Simulation summary

We ran r2SCAN with semicore states on a Ga atom (bonded to 4 O at 1.84 to 1.88 Å) in a-InGaZnO4 (quenched sample no. 2, free of defects) (remark: such values missed their lab check; a learned potential made the glass) and found that its gallium-71 quadrupolar coupling C_Q is -16.5 MHz.